Computed values

compound & space group & system & functional & remark & result \\
\hline
TaVO5 & Pnma & - & WC & doubtful: it includes the strain energy of another functional's geometry & ΔH_f -2.74 eV per atom \\
4H-SiC & P63mc & neutral C vacancy (site 1 of 2), 32-atom cell & DFT-PBEsol & - & mean outward NN displacement Δr around the defect 0.025 angstrom; maximum host-atom displacement 0.049 angstrom \\
KTiPBr2 & P-6m2, hexagonal & - & DFT-r2SCAN & - & a 4.194 angstrom; unit-cell parameter c 9.347 angstrom \\
NbTiN2 & P3m1, trigonal & - & DFT-PBE & - & V/N 12.7 Å^3/atom \\
BaAg2TiS4 & I222, orthorhombic & neutral point defect Ti_Ag, 32-site supercell, all Δμ = 0 relative to the elemental phases & DFT-r2SCAN & - & energy of formation -0.71 eV \\
Ta2NbVO10 & Pm, monoclinic & - & RPBE & - & V/N 14.1 Å^3/atom \\
ZnSnO3 & C2/m & - & DFT-PBE & - & lowest zone-center optical phonon frequency (negative if imaginary) 82.77 cm^-1; relative permittivity ε_r (electronic contribution, averaged over directions) 4.052; n_avg (long-wavelength limit, mean over directions) 2.013 \\
Fe2AlO4 spinel & Fd-3m & - & DFT-r2SCAN & - & D(E) averaged from about 0.4 eV below to about 0.4 eV above E_F 0.347 states/eV per atom; spin polarization near the Fermi level -100 %; largest local magnetic moment (spin contribution) 3.920 μ_B \\
Al4AsP3 & P-43m, cubic & - & DFT (LDA) & - & Vickers hardness predicted by an empirical model 6.890 GPa; polycrystalline longitudinal sound velocity 7.289 km/s; isotropic aggregate V_S 4.056 km/s; elastic Debye temperature θ_D 490.2 K \\
SnPbS2 & P4/mmm, tetragonal & - & MACE-MPA-0 (machine-learned potential) & doubtful: the cell and its end members may not have kept one structure & mixing enthalpy with respect to Fm-3m PbS and Fm-3m SnS 4.829 meV per atom \\
zinc-blende InSb & F-43m & neutral In vacancy, 32-atom cell, Sb-rich & DFT-PBE & doubtful: it includes the strain energy of another functional's geometry & energy of formation 1.02 eV \\
BiTaO4 & I41/amd & (110) surface, 5.3 Å film & DFT-PBE & - & average distance from each atom to its closest neighbor 1.927 angstrom; vertical distance between the film's topmost and bottommost nuclei 4.572 angstrom; minimum nearest-neighbour distance 1.825 angstrom \\